With PET-OMat-S (machine-learned potential), we obtain for WTi4C5 [R-3m] (uniaxially strained by +3.6% along [0001]) a volume of 10.4 Å³ per atom. Calculations on zinc blende CdTe (+3% isotropic strain within the (111) plane) with PET-MAD-S 1.6+D3(BJ) (machine-learned potential) yield an energy relative to the unstrained cell of 12.37 meV/atom and a mean in-plane stress, positive in tension of 1.938 GPa.